Compound; Space group; Method; Result
Mg2ZnO3; Immm; RPA@r2SCAN; formation enthalpy -2.6 eV atom⁻¹
RhNiBaP2; I-4m2; PBEsol; min. optical phonon freq. at Γ (imag. as negative) 89.15 cm⁻¹